DFT results

compound  space group  method  result
Pa$_8$LiS$_{17}$  No. 12  r2SCAN  Bader partial charge averaged over Li sites 0.89 e; Bader partial charge averaged over Pa sites 2.26 e; Bader partial charge averaged over S sites -1.12 e
CdPdLi$_4$  No. 63  r2SCAN  electric field gradient (EFG) V$_{zz}$ at palladium nuclei -5.82 ×10²¹ V/m²; asymmetry parameter of the electric field gradient at Pd 0.19; Pd quadrupolar coupling magnitude 92.8 MHz; highest nuclear quadrupole resonance frequency of palladium 27.6 MHz; electric field gradient (EFG) V$_{zz}$ at cadmium nuclei -12.5 ×10²¹ V/m²; asymmetry parameter of the electric field gradient at Cd 0.02
Pd$_4$Zr$_2$HfSb$_4$  No. 121  r2SCAN  volume per atom 22.8 Å^3/atom
Ce$_2$N$_2$H  No. 164  r2SCAN  real permittivity ε′ at 633 nm 13; imaginary part of the dielectric function at 633 nm 1.8
GaZn$_6$Au$_6$  No. 191  r2SCAN  formation energy -0.13 eV/atom
IrMgBi$_2$O$_6$  No. 14  r2SCAN  DOS at the Fermi level 0.10 per eV per atom
TaNbMoCr  F-43m  r2SCAN  Nb–Mo nearest-neighbor distance 2.74 Å; Ta–Cr nearest-neighbor distance 2.74 Å; Ta–Mo nearest-neighbor distance 2.74 Å
Fe$_6$Ta$_7$B$_8$  No. 175  r2SCAN  DOS(E$_F$) (with SOC) 0.25 per eV per atom; cohesive energy E$_c$ including the spin-orbit interaction 6.77 eV/atom
GaLiRb$_2$Cl$_6$  No. 164  r²SCAN+rVV10  volume per atom 24.6 Å^3/atom
PtAgLi$_2$F$_8$  No. 65  r2SCAN  average electron effective mass 24.00 m_e
AlZn$_{16}$Sc$_2$  No. 160  r2SCAN  formation energy -0.21 eV/atom
CoRh3  P-6m2  r2SCAN  Bader partial charge averaged over Co sites 0.35 e; Bader partial charge averaged over Rh sites -0.12 e
ZnCu$_6$Mg$_6$  No. 191  r2SCAN  Zn quadrupolar coupling magnitude 6.24 MHz; highest nuclear quadrupole resonance frequency of zinc 1.87 MHz
Fe$_2$Y$_2$Si$_2$C  No. 12  r2SCAN  Bader partial charge averaged over Y sites 1.73 e; Bader partial charge averaged over Fe sites -0.15 e; Bader partial charge averaged over Si sites -0.82 e; Bader partial charge averaged over C sites -1.52 e
ZnPtRuTi  No. 216  r2SCAN  incompressibility 221 GPa
CuBa$_3$Sb$_2$O$_9$  No. 12  r²SCAN+U  number of electrons in occupied 5p states per Sb atom 1.1; centre of gravity of the occupied Sb 5p states with respect to the top of the valence band -4.76 eV; number of electrons in occupied 2p states per O atom 5.2; centre of gravity of the occupied O 2p states with respect to the top of the valence band -2.07 eV
Zr2NiRh  P21/m  r2SCAN  formation energy -0.65 eV/atom
Ga$_9$Au$_2$Ca$_3$  No. 71  r2SCAN  colour parameter L* 84; CIELAB a* 1; CIELAB yellow-blue coordinate b* -1; C* 1
PtRu2O6  P-3m1  r2SCAN  cohesive energy E$_c$ including the spin-orbit interaction 4.76 eV/atom
MnAs$_2$Se$_4$  No. 12  r²SCAN+rVV10  centre of gravity of the occupied Se 4p states with respect to the top of the valence band -3.11 eV
C$_6$H$_{15}$Cl$_3$N$_3$Sc  No. 11  r²SCAN + SOC  spin-orbit-induced spin splitting in the valence band 0.00 meV; spin-splitting parameter α of the valence band 0.00 eV Å; conduction-electron spin splitting 0.00 meV; spin-splitting coefficient α for conduction electrons 0.00 eV Å
CoZnMgF$_6$  No. 163  r²SCAN+U  m$_h$* (ab plane) 45 m_e
Ga$_4$Au$_3$NiCa$_2$  No. 115  r2SCAN  interband imaginary permittivity ε″ at 3 eV 6.6; interband imaginary permittivity ε″ at 5 eV 5.9
Re$_6$Cs$_4$Se$_{13}$  No. 15  r²SCAN+rVV10  smallest selenium–selenium separation d$_{min}$ 2.40 Å; Re–Se nearest-neighbor distance 2.50 Å; Cs–Se nearest-neighbor distance 3.39 Å
GaC$_3$NH$_{12}$  No. 160  r²SCAN+rVV10  energy above the convex hull 195 meV/atom; atomization energy per atom 3.59 eV/atom; crystal density 1.41 g cm⁻³
SnLaF$_5$  No. 15  r2SCAN  Bader partial charge averaged over La sites 2.39 e; Bader partial charge averaged over Sn sites 1.61 e; Bader partial charge averaged over F sites -0.80 e
LaYGa  Pnma  r2SCAN  electric field gradient (EFG) V$_{zz}$ at lanthanum nuclei 9.01 ×10²¹ V/m²; asymmetry parameter of the electric field gradient at La 0.63; La quadrupolar coupling magnitude 44.9 MHz; highest nuclear quadrupole resonance frequency of lanthanum 9.21 MHz; electric field gradient (EFG) V$_{zz}$ at yttrium nuclei 2.47 ×10²¹ V/m²; asymmetry parameter of the electric field gradient at Y 0.66
Y$_3$CSb  No. 63  r2SCAN  number of electrons in occupied 4d states per Y atom 2.0; number of electrons in occupied 2p states per C atom 3.4; band center ε_2p − E$_F$ of occupied C states -1.99 eV; number of electrons in occupied 5s states per Sb atom 1.5; band center ε_5s − E$_F$ of occupied Sb states -9.65 eV; number of electrons in occupied 5p states per Sb atom 3.9
RuCuCsF$_6$  No. 15  r2SCAN  Cu–F nearest-neighbor distance 1.90 Å; Ru–F nearest-neighbor distance 1.96 Å; Cs–F nearest-neighbor distance 3.01 Å
IrNbTi$_3$  No. 2  r2SCAN  real permittivity ε′ at 633 nm -1.7; imaginary part of the dielectric function at 633 nm 28
Pa2VO6  Pnnm  r2SCAN  V–O nearest-neighbor distance 2.07 Å; Pa–O nearest-neighbor distance 2.17 Å
ZnAuAgBa$_2$  No. 11  r2SCAN  volume-normalised absorption cross-section of a small spherical particle in water over 400–700 nm 36 μm²/μm³; volume-normalised absorption cross-section of a small spherical particle in water over 700–1350 nm 6.3 μm²/μm³